clean Cu(111) vs. SiOCH modelled as methylated a-SiO₂ with 2.8 Si-CH₃/nm² and 1.4 OH/nm², initial uptake of Si2Cl6 after the inhibitor butanethiol (100 Pa; a layer with a one-molecule gap in each cell wherever it stays), p_precursor = 10 Pa; transition-state theory on r2SCAN+rVV10 (no better than guessing on published processes) (remark: this method missed its lab check on sticking probabilities; first steps on ideal surfaces, not a film's selectivity; one patch of a glass that a learned potential made; the limits are for a further step that takes 1 s or no time; the slab may have a lower form; this approach missed its lab check on selectivity); lower limit of log10 of the uptake-rate ratio Cu(111)/SiOCH at 250 °C -10.7; upper bound of log_10(r_Cu(111)/r_SiOCH), r = uptake rate, at 250 °C -5.0